When gaseous ZrCl2I⁻ (triplet, anion of: dichloroiodozirconium) is calculated with PBE0-D3(BJ)//ωB97X-D3(BJ) (remark: the singlet is spin-contaminated, so the true gap may differ much; a ground state's spin is unsure), the electronic energy of the singlet relative to the triplet is 0.14 eV. We ran scalar-relativistic MP2 on a pair of neutral Sc and In atoms in vacuum (lowest electronic state found, relative to the separate atoms) (remark: not checked against measurements) and found that its interaction energy (0.7 Å apart) is 584.8 eV, its interaction energy (0.8 Å apart) is 354.3 eV, its interaction energy (0.9 Å apart) is 226.0 eV, its interaction energy (1 Å apart) is 149.6 eV, its interaction energy (1.1 Å apart) is 101.2 eV and its interaction energy (1.2 Å apart) is 69.22 eV. When the reaction Ti(HI)(NH)I* → Ti(NH)I* + HI* on N/Ti-terminated TiN(100) is calculated with RPBE//rev-vdW-DF2 (remark: this method puts whole depositions too far uphill), the reaction energy (each species adsorbed separately) is 0.26 eV. When the reaction Zr* + 4 F* + Sn(acac)2(g) → Zr vacancy + ZrF3(acac)(g) + SnF(acac)(g) at a top Zr atom (originally bonded to 6 F) on β-ZrF4(-111) (1.80 nm² cell) is calculated with rev-vdW-DF2//r2SCAN+rVV10 (remark: r2SCAN+rVV10 missed its lab check on which materials etch), the overall reaction energy per atom removed is 1.64 eV. When P21/c Hf<sub>0.5</sub>Zr<sub>0.5</sub>O<sub>2</sub> with 3.12% of the cations replaced by Ba, charge-balanced by O vacancies at 1.56% site concentration (clamped to the polar phase's (001) plane at -2% biaxial strain, in its own lowest orientation, one quasi-random Zr16Hf15BaO63 cell) is calculated with r2SCAN+rVV10, the density is 8.094 g/cm³ and the effective polar phonon frequency is 358 cm-1. When a pair of neutral Na and Ir atoms in vacuum (lowest electronic state found, head-on collision, by centre-of-mass energy) is calculated with scalar-relativistic MP2 (remark: not checked against measurements; lacks spin-orbit coupling, which matters here), the distance of closest approach (at 1 eV) is 1.880 Å, the distance of closest approach (at 3 eV) is 1.745 Å, the distance of closest approach (at 10 eV) is 1.494 Å, the distance of closest approach (at 30 eV) is 1.251 Å and the distance of closest approach (at 100 eV) is 0.995 Å. We ran rev-vdW-DF2 on Ru(CO)<sub>3</sub> adsorbed on the Ru (10-15) facet and found that its net Bader charge on the adsorbate is -0.73 e, its work function change on adsorption (one adsorbate per 1.35 nm²) is 0.47 eV and its highest harmonic wavenumber of the adsorbate is 1968 cm-1. When polar orthorhombic (Pca21) ZrO2 with uncompensated vacancies on 1.56% of the O sites (stress-free, Zr32O63 cell, uniform polarization reversal through the tetragonal structure) is calculated with HSE06 on r2SCAN+rVV10 geometries, the theoretical band gap (at the transition state) is 2.25 eV. When randomly distributed H interstitials in Al<sub>3</sub>Sc [Pm-3m] (5.8 per 100 lattice sites, begun on the site that a learned potential chose) is calculated with r2SCAN on PBEsol geometries (remark: the interstitials may not be on their most stable site), the rough share of the projected density of states at the Fermi level (on Sc) is 68 %, the rough share of the projected density of states at the Fermi level (on Al) is 32 % and the rough share of the projected density of states at the Fermi level (on H) is 1 %. When a free-standing (11-20) film of 10 cation layers cut from wurtzite (P63mc) GaN (bare) is calculated with r2SCAN+rVV10 (remark: not checked against measurements), the effective coordination number in cation layer 1 (counted from the surface, mean of both faces) is 3.0, the effective coordination number in cation layer 2 (counted from the surface, mean of both faces) is 4.0, the effective coordination number in cation layer 3 (counted from the surface, mean of both faces) is 4.0, the effective coordination number in cation layer 4 (counted from the surface, mean of both faces) is 4.0 and the effective coordination number in cation layer 5 (counted from the surface, mean of both faces) is 4.0. We ran scalar-relativistic ωB97M-V on a pair of neutral Ni and Xe atoms in vacuum (lowest electronic state found, relative to the separate atoms) (remark: not checked against measurements) and found that its interaction energy (2.2 Å apart) is 0.869 eV, its interaction energy (2.4 Å apart) is 0.337 eV, its interaction energy (2.6 Å apart) is 0.136 eV and its interaction energy (2.8 Å apart) is 0.062 eV. We ran PBEsol ΔSCF on r2SCAN+rVV10 geometries on a surface O atom (bonded to H and Si, and to Hf of the adsorbate; donating an H bond to O; 0.1 Å below the adsorbate-free surface's top heavy atom) beside intact adsorbed HfBr4 on (101) face of alpha-cristobalite SiO<sub>2</sub> carrying 4.9 hydroxyls per square nanometre as single silanols (coverage 0.61 per nm²) (remark: its lab check passed, but had no case like this) and found that its core-level O 1s binding energy (from the vacuum level of the adsorbate-free surface, calibrated to one measured line) is 539.22 eV and its core-level O 1s binding-energy shift (relative to the substrate's own line) is 1.28 eV. When the aqueous equilibrium [MoO2(OH)2(H2O)] + C4H6O6 ⇌ [MoO2(C4H5O6)(OH)(H2O)] + H2O (ligand, in any protonation state: L-tartrate) is calculated with LC-ωPBE-D3(BJ)/SMD//B3LYP-D4 with no outer waters (remark: not checked against measurements, and ωB97M-V/SMD's mean absolute error on binding constants is 8.1 log units), the log10 of the equilibrium constant at 25 °C is 2.7. When B on Zr's site in monoclinic ZrO2 [P21/c] (with chemical potentials relative to the elements of 0 eV for B and 0 eV for Zr) is calculated with r2SCAN with HSE06 band edges (remark: not checked against measurements), the formation energy with Fermi level at valence band top (charge +2) is 5.71 eV, the formation energy with Fermi level at valence band top (charge -1) is 8.23 eV and the formation energy with Fermi level in mid gap is 5.62 eV. When FLi(100) surface [Fm-3m] (16.0 Å slab, relaxed in the 1×1 cell, cut between atomic planes 1.99 Å apart, with Li and F outermost on both sides) is calculated with r2SCAN (remark: may be a surface state), the depth of the highest filled level below the vacuum level is 8.10 eV. When Si–Cl bond cleavage by F⁻ in Si(SiH<sub>3</sub>)<sub>3</sub>–Cl (a cluster model of halogen-etched silicon) in aqueous solution (4 further explicit waters, etchant at 1 mol/L, associative path) is calculated with LC-ωPBE-D3(BJ)/SMD//B3LYP-D4 (remark: this method missed its lab check; the change with temperature is unreliable; rough, as its top isn't a saddle), the log10 of the Eyring rate per bond in s⁻¹ (80 °C, 1 mol/L of etchant) is 6.3.